First-principles data

At the r²SCAN level, Y₂FeGa [P4/mmm, no. 123] shows an electric field gradient (EFG) Vzz at yttrium nuclei of -0.64 ×10²¹ V/m², an asymmetry parameter η of the Y EFG tensor of 0.00, an electric field gradient (EFG) Vzz at iron nuclei of -7.47 ×10²¹ V/m², an asymmetry parameter η of the Fe EFG tensor of 0.00, an electric field gradient (EFG) Vzz at gallium nuclei of -4.64 ×10²¹ V/m² and an asymmetry parameter η of the Ga EFG tensor of 0.00.
According to r²SCAN, Ba2PN3 [P-1] has an electric field gradient (EFG) Vzz at phosphorus nuclei of -4.52 ×10²¹ V/m² and an asymmetry parameter η of the P EFG tensor of 0.89.
At the r²SCAN level, ScAg7 [Fm-3m] shows an electric field gradient (EFG) Vzz at scandium nuclei of 0.00 ×10²¹ V/m².
According to r2SCAN+U+rVV10, VO(SO₄)·3H₂O [P2₁/c, no. 14] has an electric field gradient (EFG) Vzz at vanadium nuclei of 1.63 ×10²¹ V/m², an asymmetry parameter η of the V EFG tensor of 0.05, an absolute value of the nuclear quadrupole coupling constant of vanadium of 2.05 MHz, a highest nuclear quadrupole resonance frequency of vanadium of 0.440 MHz, an electric field gradient (EFG) Vzz at sulfur nuclei of 1.50 ×10²¹ V/m² and an asymmetry parameter η of the S EFG tensor of 0.69.
At the r²SCAN level, YCo2As2 [I4/mmm] shows an electric field gradient (EFG) Vzz at yttrium nuclei of -2.12 ×10²¹ V/m², an asymmetry parameter η of the Y EFG tensor of 0.00, an electric field gradient (EFG) Vzz at cobalt nuclei of -2.80 ×10²¹ V/m², an asymmetry parameter η of the Co EFG tensor of 0.00, an absolute value of the nuclear quadrupole coupling constant of cobalt of 28.4 MHz and a highest nuclear quadrupole resonance frequency of cobalt of 6.10 MHz.
At the r²SCAN level, TiFe₂P₂ [P3̄m1, no. 164] shows an electric field gradient (EFG) Vzz at phosphorus nuclei of 2.14 ×10²¹ V/m² and an asymmetry parameter η of the P EFG tensor of 0.04.
According to r²SCAN, Ca2PdPt3 [R-3m] has an electric field gradient (EFG) Vzz at calcium nuclei of -0.21 ×10²¹ V/m², an asymmetry parameter η of the Ca EFG tensor of 0.00, an absolute value of the nuclear quadrupole coupling constant of calcium of 0.211 MHz, a highest nuclear quadrupole resonance frequency of calcium of 0.045 MHz, an electric field gradient (EFG) Vzz at palladium nuclei of -11.5 ×10²¹ V/m² and an asymmetry parameter η of the Pd EFG tensor of 0.00.
According to r²SCAN, InTaO₄ [Pbcn, no. 60] has an electric field gradient (EFG) Vzz at indium nuclei of 5.68 ×10²¹ V/m², an asymmetry parameter η of the In EFG tensor of 0.78, an absolute value of the nuclear quadrupole coupling constant of indium of 106 MHz, a highest nuclear quadrupole resonance frequency of indium of 16.8 MHz, an electric field gradient (EFG) Vzz at tantalum nuclei of -3.92 ×10²¹ V/m² and an asymmetry parameter η of the Ta EFG tensor of 0.99.
According to r2SCAN+rVV10, ordered W₀.₇₅Mo₀.₂₅S₂ [P6̄m2, no. 187] has an electric field gradient (EFG) Vzz at molybdenum nuclei of -7.79 ×10²¹ V/m², an asymmetry parameter η of the Mo EFG tensor of 0.00, an absolute value of the nuclear quadrupole coupling constant of molybdenum of 4.15 MHz and a highest nuclear quadrupole resonance frequency of molybdenum of 1.24 MHz.
At the r²SCAN level, ScMnCoP₂ [I4̄m2, no. 119] shows an electric field gradient (EFG) Vzz at scandium nuclei of -1.87 ×10²¹ V/m², an asymmetry parameter η of the Sc EFG tensor of 0.00, an absolute value of the nuclear quadrupole coupling constant of scandium of 9.93 MHz, a highest nuclear quadrupole resonance frequency of scandium of 2.13 MHz, an electric field gradient (EFG) Vzz at manganese nuclei of -0.11 ×10²¹ V/m² and an asymmetry parameter η of the Mn EFG tensor of 0.00.
At the r²SCAN level, Sr₂Mg₄InSn₃ [P4̄m2, no. 115] shows an electric field gradient (EFG) Vzz at strontium nuclei of 2.42 ×10²¹ V/m², an asymmetry parameter η of the Sr EFG tensor of 0.34, an absolute value of the nuclear quadrupole coupling constant of strontium of 17.8 MHz, a highest nuclear quadrupole resonance frequency of strontium of 2.94 MHz, an electric field gradient (EFG) Vzz at indium nuclei of -16.8 ×10²¹ V/m² and an asymmetry parameter η of the In EFG tensor of 0.00.
At the r²SCAN level, BaFeN₃ [Cmcm, no. 63] shows an electric field gradient (EFG) Vzz at barium nuclei of -1.29 ×10²¹ V/m², an asymmetry parameter η of the Ba EFG tensor of 0.98, an absolute value of the nuclear quadrupole coupling constant of barium of 7.34 MHz, a highest nuclear quadrupole resonance frequency of barium of 4.22 MHz, an electric field gradient (EFG) Vzz at iron nuclei of -3.88 ×10²¹ V/m² and an asymmetry parameter η of the Fe EFG tensor of 0.01.